Computed values

GFN1-xTB (tight binding) gives Si2GeSn (space group Pmm2) (+3% biaxial strain in the (001) plane, other dimensions held) an energy relative to the unstrained cell of 21.48 meV/atom and a mean in-plane stress, positive in tension of 4.294 GPa.

PET-OMAD-S (machine-learned potential) predicts that ordered Sc0.5In0.25Ga0.25N (space group Pmm2) (+0.5% (001) biaxial strain) has an energy relative to the unstrained cell of 0.717 meV/atom and a mean in-plane stress, positive in tension of 2.057 GPa.

revTPSS predicts that Mg2ZnO3 (space group P-3m1) (+2% (0001) biaxial strain) has an energy relative to the unstrained cell of 6.923 meV/atom and a mean in-plane stress, positive in tension of 6.791 GPa.

TPSS predicts that GaAlNP (space group Pmm2) (+0.5% uniaxial strain along [100]) (remark: doubtful: it includes the strain energy of another functional's geometry) has an energy relative to the unstrained cell of 0.491 meV/atom.

DFT (LDA) predicts that zinc-blende boron phosphide (biaxially strained by +2.4% in the (110) plane, cell otherwise fixed) has an energy relative to the unstrained cell of 17.08 meV/atom and a mean in-plane stress, positive in tension of 10.31 GPa.

DFT-r2SCAN gives Cu3Al (space group Pmmn) (-3% biaxial strain in the (001) plane, other dimensions held) (remark: doubtful) an energy relative to the unstrained cell of 26.22 meV/atom.

rigid-ion Morse (force field) predicts that ordered Sr0.5Ca0.5TiO3 (space group I-42m) (shear strain of +4.5% between the [100] and [001] directions) has an energy relative to the unstrained cell of 8.824 meV/atom and a shear stress of 5.473 GPa.

GFN1-xTB (tight binding) predicts that ordered Ga0.25Al0.75As (space group Amm2) (+1.2% (100) biaxial strain) has an energy relative to the unstrained cell of 2.314 meV/atom and a mean in-plane stress, positive in tension of 1.386 GPa.

DFT-PBE predicts that B4 magnesium sulfide (-1.6% (0001) biaxial strain) has an energy relative to the unstrained cell of 3.716 meV/atom and a mean in-plane stress, positive in tension of -1.527 GPa.

GFN1-xTB (tight binding) gives WSSe (space group P-6m2) (+2.4% (0001) biaxial strain) an energy relative to the unstrained cell of 13.50 meV/atom and a mean in-plane stress, positive in tension of 4.807 GPa.

PET-MAD-S 1.6 (machine-learned potential) predicts that ordered Mg0.25Cd0.5Zn0.25S (space group P3m1) (under uniaxial strain of -3.6% in the [11-20] direction, other dimensions fixed) has an energy relative to the unstrained cell of 8.717 meV/atom and a uniaxial stress, positive in tension of -3.364 GPa.

DFT-PBE gives an ultrathin sheet of ordered GaTe0.5Se0.5 (-0.5% in-plane biaxial strain) an energy relative to the unstrained cell of 0.531 meV/atom and a mean in-plane stress, positive in tension of -0.384 N/m.